Crystal; Symmetry; Case; Theory; Remark; Result
TaNbO5; P2/m; (001)-plane biaxial strain: +2.4%; PBEsol; -; "strain energy 2.408 meV per atom; average in-plane stress (tensile positive) 1.135 GPa"
cubic zirconium(III) nitride; -; (110)-plane biaxial strain: +1.5%; SevenNet-l3i5 (machine-learned potential); -; "strain energy 6.939 meV per atom; average in-plane stress (tensile positive) 5.896 GPa"
ordered Ga0.5Al0.5P; P-4m2; +1.5% axial strain along [001] at fixed cross-section; LDA; -; "strain energy 1.817 meV per atom; uniaxial stress (tension positive) 2.018 GPa"
ordered Ge0.5Si0.5O2; I-4; (110)-plane biaxial strain: -1.2%; PBEsol; -; "strain energy 1.268 meV per atom; average in-plane stress (tensile positive) -0.866 GPa"
Ca3In; Fm-3m; (001)-plane biaxial strain: -1%; MACE-MPA-0 (machine-learned potential); -; "strain energy 0.423 meV per atom; average in-plane stress (tensile positive) -0.209 GPa"
quartz (silicon(IV) oxide); P3221; (0001)-plane biaxial strain: +2%; BKS (force field); -; "strain energy 2.889 meV per atom; average in-plane stress (tensile positive) 1.765 GPa"
PbSn4Se5; I4/mmm; (001)-plane biaxial strain: +2.4%; PBE; doubtful; strain energy 12.08 meV per atom
MgS; P3m1; +2% biaxial strain in the (0001) plane; PBEsol+D3(BJ); -; "strain energy 5.078 meV per atom; average in-plane stress (tensile positive) 1.770 GPa"
CrPt2CoO4; C2/m; (001)-plane biaxial strain: +0.75%; SevenNet-0 (machine-learned potential); doubtful: it relaxed to a cell whose proportions differ from the given one's by over 8%; "strain energy 0.875 meV per atom; average in-plane stress (tensile positive) 1.551 GPa"
ordered InTe0.5S0.5; Fmmm; (010)-plane biaxial strain: +3%; PBEsol; -; "strain energy 8.688 meV per atom; average in-plane stress (tensile positive) 1.666 GPa"
ordered In1.5Al0.5O3; R3; shear strain of +5.4% between the [1-100] and [0001] directions; MACE-MPA-0 (machine-learned potential); -; "strain energy 7.682 meV per atom; τ 3.777 GPa"
LaSc2S4Br; P4/mmm; shear strain of +1.5% between the [001] and [100] directions; MACE-MPA-0 (machine-learned potential); -; "strain energy 0.154 meV per atom; τ 0.110 GPa"